Compound & Symmetry & Case & Functional & Remark & Result \\
\hline
HgCu & P-6m2, no. 187 & - & GGA-PBEsol & - & lowest zone-centre optic mode frequency (negative when imaginary) 99.99 cm-1 \\
TiPtSi & F-43m & +3% biaxial strain in the (110) plane & GGA-PBEsol & - & E(ε) − E(0) 26.00 meV atom⁻¹; mean in-plane stress σ∥ (positive = tensile) 8.188 GPa \\
Sn2TaSe4Te2 & C2/m, no. 12 & (001) biaxial strain, ε∥ = +1%, ε⊥ = 0 & HSE06+D3(BJ) & - & computed Eg 0.00 eV \\
HfCo2Cu & P4/mmm, no. 123 & - & GGA-PBEsol & - & N(E) within ~0.2 eV of EF 0.913 states/eV per atom; average Fermi velocity 2.005 10⁵ m/s; electron spin polarization in an energy window around EF -72.74 %; maximum local spin moment 0.401 μ_B \\
CaZn3SeTe3 & R3m, no. 160 & - & r2SCAN+D3(BJ)-ATM & - & ⟨ε∞⟩ 6.540; orientationally averaged refractive index in the long-wavelength limit 2.557 \\
In2Al & C2/m, no. 12 & - & r2SCAN meta-GGA & - & cell volume per atom 23.1 A^3/atom \\
Ga3Al2AsSb4 & Imm2, no. 44 & -1.5% uniaxial strain parallel to [010] & evGW0@r2SCAN & - & computed smallest valence-to-conduction band gap at the same k-point 1.211 eV \\
MgAg2Al2 & C2/m, no. 12 & pressurized to 3 GPa & GGA-PBEsol & without LO-TO splitting & highest optical phonon frequency at Γ 357 cm-1 \\